{"formula": "WSeTe", "sg": "P63mc", "xc": "TASK", "hole eff. mass (directional harmonic avg.) [m₀]": 0.812}
{"formula": "InN4Sc2Y", "sg": "No. 119", "case": "(001) biaxial strain, ε = +1.5%", "xc": "WC", "theoretical minimum vertical band gap [eV]": 0.691}
{"formula": "HfO6TiV", "sg": "No. 156", "case": "at 10 GPa", "xc": "PBEsol+U", "density of states N(E) averaged over approximately E_F ± 0.2 eV [states/eV per atom]": 0.241, "spin polarisation in the vicinity of the Fermi level [%]": 99.99, "largest local magnetic moment (spin contribution) [μ_B]": 1.094}
{"formula": "CsI4Sb", "sg": "No. 65", "xc": "r2SCAN", "formation energy from the elements [eV/atom]": -0.93}
{"formula": "diplatinum silicide", "sg": "No. 194", "xc": "PBE", "unit-cell edge length a [Å]": 4.082, "lattice parameter c [Å]": 6.311, "crystallographic density D_x [g/cm³]": 15.25, "mean nearest-neighbour (NN) spacing [Å]": 2.516, "lab value": "Pt2Si (I4/mmm): density 16.268 g/cm³ (X-ray)"}
{"formula": "antiperovskite OSnSr3", "xc": "MACE-MPA-0 (machine-learned potential)", "Voigt–Reuss–Hill shear modulus [GPa]": 36.86, "aggregate Young's modulus Y (VRH) [GPa]": 87.44, "elastic tensor component C11 [GPa]": 87.50, "elastic tensor component C12 [GPa]": 25.87, "elastic tensor component C44 [GPa]": 41.55}
{"formula": "As5Nb3Ta2", "sg": "No. 12", "xc": "PET-OMat-S (machine-learned potential)", "volume per atom [Å³/atom]": 19.0}
{"formula": "Ge3O8Si", "sg": "No. 5", "case": "(010) biaxial strain, ε = +0.8%", "xc": "PBE", "remark": "without LO-TO splitting", "top zone-centre optical mode [cm⁻¹]": 1029}
{"formula": "Li2InAl", "sg": "Fm-3m", "xc": "PBEsol", "remark": "without LO-TO splitting", "top zone-centre optical mode [cm⁻¹]": 352}
{"formula": "MoRu9", "sg": "P-6m2", "xc": "GFN1-xTB (tight binding)", "volume per atom [Å³/atom]": 14.5}
{"formula": "MoS2Se2W", "sg": "No. 156", "case": "(0001) biaxial strain, ε = +1.2%", "xc": "GFN1-xTB (tight binding)", "volume per atom [Å³/atom]": 18.7}
{"formula": "tantalum(V) oxide", "sg": "No. 65", "xc": "HSE06@PBE", "theoretical bandgap [eV]": 3.94, "lab value": "Ta2O5 (phase not stated): band gap 4.0 eV (approximate)"}